Calculations on the transition state of the gas-phase protolysis InCp + N2H4 → In(NH2NH) + CpH (singlet path) with ωB97X-D3(BJ) yield a H-C distance (forming bond) of 1.27 Å and a Mayer's bond order for the nascent hydrogen-carbon bond of 0.64.
Calculations on the transition state of the gas-phase protolysis SiH3CH3 + H2 → SiH4 + CH4 (singlet path) with ωB97X-D3(BJ) yield a H-C distance (forming bond) of 1.35 Å and a Mayer's bond order for the nascent hydrogen-carbon bond of 0.37.